formula, space group, case, theory, electronic DOS in a window of about ±0.2 eV centered on the Fermi energy [states/eV per atom]
Sc₂As, "P6̄2m, #189", "(101̄0) facet, slab thickness = 6.3 Å", HSEsol, 0.549